Formula, Symmetry, System, Theory, Result
Ti2ZrHfGe8, Pmm2, 1 + 1 superlattice, DFT (r2SCAN), average distance between Zr and its 10 nearest neighbours 2.886 angstrom
ZrTiPt2Si4, C2/m, 2 + 2 superlattice, DFT (r2SCAN), average distance between Zr and its 10 nearest neighbours 2.921 angstrom; average distance between Ti and its 10 nearest neighbours 2.879 angstrom